{"compound": "InGaZnO4 in a low-density amorphous state at 5.53 g/cm³", "system": "Zn atom (bonded to 4 O; 3.13 Å from the defect) at an O vacancy (charge +2; the missing O was bonded to 2 In and 2 Zn; nearest metals In at 2.0 Å, Zn at 2.5 Å, In at 2.6 Å, Zn at 3.1 Å and Zn at 3.3 Å)", "method": "r2SCAN", "remark": "such values missed their lab check; a learned potential made the glass; includes a lasting rearrangement of the glass; the sign means little, as η is near 1", "C_Q(⁶⁷Zn) [MHz]": -18.2, "η (EFG)": 0.93}